Computed values

Calculations on Al5PSb4 (P-4m2, tetragonal) with r2SCAN+rVV10 yield an atomic volume of 27.2 Å3/atom.

Calculations on P8S17Se3 (C2, monoclinic) with r2SCAN yield a volumetric mass density of 2.37 g/cm³, an E_hull (compound itself excluded from the hull) of 47 meV per atom and an atomisation energy per atom of 3.19 eV atom⁻¹.

With r2SCAN+U, we obtain for vanadium dioxide (I-4, tetragonal) a formation energy of -2.34 eV atom⁻¹. As measured, V2O4 (P21/c) has a formation enthalpy of -342 kcal/mol (298 K).

With r2SCAN+U, we obtain for the barium magnesium vanadium fluoride BaMgVF6 (Cccm, orthorhombic) an atomic volume of 14.7 Å3/atom.

With r2SCAN, we obtain for the iron copper carbide FeCuC (P2_1/m, monoclinic) an atomic volume of 11.1 Å3/atom.

With r2SCAN+rVV10, we obtain for NiS6Sb2Sn (C2/m, monoclinic) a volumetric mass density of 4.91 g/cm³, an E_hull (compound itself excluded from the hull) of 26 meV per atom and an atomisation energy per atom of 3.64 eV atom⁻¹.

Calculations on GaO5ScSi (Pnma, orthorhombic) with r2SCAN yield a volumetric mass density of 3.77 g/cm³, an E_hull (compound itself excluded from the hull) of 48 meV per atom and an atomisation energy per atom of 6.19 eV atom⁻¹.

With r2SCAN, we obtain for the manganese cobalt phosphide Mn2Co12P7 (P-6, hexagonal) a maximum on-site magnetic moment of 3.91 Bohr magnetons, a J_s of 0.64 T, a Fermi-level spin polarization magnitude of 31 % and an energy advantage of parallel spin alignment over the best alternative arrangement of 72 meV per magnetic atom.

With r2SCAN, we obtain for Zn2Au2O3 (I41/amd) an atomic volume of 14.0 Å3/atom.

Calculations on Ce3EuErN5 (P21/m) with r2SCAN yield an atomic volume of 15.9 Å3/atom.

With r2SCAN, we obtain for the (0 0 1) surface plane of NaIn3 intermetallic (C2/m, monoclinic) a γ_surf of 0.43 J/m².

With r2SCAN+rVV10, we obtain for AsLaMnTe (Pmmn, orthorhombic) an atomic volume of 27.5 Å3/atom.

Calculations on Li14MgF16 (I4/mmm) with r2SCAN yield a modulus of rigidity of 50 GPa and a modulus of elasticity in tension of 121 GPa.

Calculations on Ag4F4K3N4NaO12 (Pm, monoclinic) with r2SCAN yield an atomic volume of 14.4 Å3/atom.

With r2SCAN, we obtain for the uranium nitride U3N5 (P-1, triclinic) an atomic volume of 14.3 Å3/atom.

Calculations on AlMo16S20Se12Ti4 (P-43m, cubic) with r2SCAN yield a formation energy of -0.88 eV atom⁻¹.

Calculations on the (10-17) surface plane of sodium samarium sulfide NaSmS2 (R-3m, rhombohedral) with r2SCAN yield a γ_surf of 0.54 J/m².

Calculations on the manganese iron germanide MnFeGe2 (Cmmm, orthorhombic) with r2SCAN yield a maximum on-site magnetic moment of 2.47 Bohr magnetons, a J_s of 0.00 T, a Fermi-level spin polarization magnitude of 5 % and an energy advantage of parallel spin alignment over the best alternative arrangement of -28 meV per magnetic atom.

Calculations on the aluminum rhodium selenide Al2RhSe5 (P2_1/m, monoclinic) with r2SCAN+rVV10 yield an atomic volume of 24.1 Å3/atom.

With r2SCAN, we obtain for the iron titanium silicide Fe2TiSi (Pnma, orthorhombic) a total magnetic moment per atom of 0.89 μB per atom.

Calculations on the iron molybdenum oxide FeMoO3 (C2/m, monoclinic) with r2SCANh yield a total magnetic moment per atom of 0.00 μB per atom.

With r2SCAN, we obtain for the (11-23) surface of TiCo2Be (R-3m) a γ_surf of 2.53 J/m².

With r2SCAN, we obtain for the scandium iridium oxide Sc2IrO6 (P4_2/mnm, tetragonal) a total magnetic moment per atom of 0.00 μB per atom.

Calculations on W2MoN5 (C2221) with r2SCAN yield an atomic volume of 11.6 Å3/atom.

With r2SCAN+rVV10, we obtain for P2S7Sn (P2/c, monoclinic) a formation energy of -0.27 eV atom⁻¹.

Calculations on the lanthanum iron vanadium oxide La2FeVO6 (C2/m, monoclinic) with r2SCAN+U yield an atomic volume of 12.2 Å3/atom.

With r2SCAN+rVV10, we obtain for B7Br3Cl3CoMnMo4N7NiS7Se (P3, trigonal) (remark: the magnetic order is undecided) a maximum on-site magnetic moment of 4.48 Bohr magnetons, a J_s of 0.00 T and an energy advantage of parallel spin alignment over the best alternative arrangement of -1 meV per magnetic atom.

With r2SCAN, we obtain for the lithium tantalum cobalt boride LiTaCo2B8 (Amm2, orthorhombic) an atomic volume of 8.1 Å3/atom.

Calculations on the O5PdTe2(1 1 0) surface (C2/c, monoclinic) with r2SCAN+rVV10 yield a γ_surf of 0.47 J/m².

Calculations on the zirconium iron silicide ZrFeSi (P4/nmm, tetragonal) with r2SCAN yield a total magnetic moment per atom of 0.79 μB per atom.

With r2SCAN, we obtain for the niobium phosphide(1 0 5) surface (I4_1md, tetragonal) a γ_surf of 2.34 J/m².

With r2SCAN+rVV10, we obtain for the cesium europium fluoride CsEu2F7 (Cmmm, orthorhombic) a formation energy of -3.81 eV atom⁻¹.